DFT results

Task: estimate the r2SCAN-D4//ωB97X-D3(BJ) result for the gas-phase dissociation S2 → S + S (parent molecule: disulfur) (remark: not checked against measurements).
Answer: D_0 4.76 eV

Task: estimate the CCSD(T)//ωB97X-D3(BJ) result for the gas-phase dissociation SiCl2(OEt) → SiCl2 + OEt (remark: not checked against measurements; a structure keeps a stray imaginary mode).
Answer: D_0 3.06 eV

Task: estimate the B2GP-PLYP-D3(BJ)//ωB97X-D3(BJ) result for the gas-phase dissociation NbOF3 → NbF3 + O (remark: not checked against measurements; a ground state's spin is unsure).
Answer: D_0 7.93 eV

Task: estimate the ωB97M-V//ωB97X-D3(BJ) result for the reaction MoO2HCl(g) → MoO2Cl(g) + H(g) (remark: not checked against measurements).
Answer: D_0 2.92 eV